Calculated properties

GaN, defect pair of a nitrogen monovacancy and iron substituting for gallium, charge +1, spin 5/2, about Cs symmetry, nucleus: Ga with 4 N at 1.94 to 1.97 Å, 3.18 Å from the atom with the most spin, mean of 2 alike by PBEsol on HSE06 geometries (remark: the isotropic part lacks core polarization) → isotropic hyperfine parameter a(⁶⁹Ga) 11.5 MHz, dipolar hyperfine coupling T(⁶⁹Ga) (A∥ = A_iso + 2T) 1.40 MHz